Computed values

Calculations on a 6-atom Al cluster on the bare RuAl(110) surface (lowest heaped or upright form) with PBEsol yield a r_min(Al-Al) within the cluster of 2.55 Å, a shortest distance to a surface Ru atom of 2.34 Å, a net Bader charge of the cluster of 4.45 e, a total Hirshfeld spin moment of the cluster of 0.0 Bohr magnetons and an adhesion energy from a single-point free-cluster reference at the supported geometry (positive if bound) of 15.78 eV.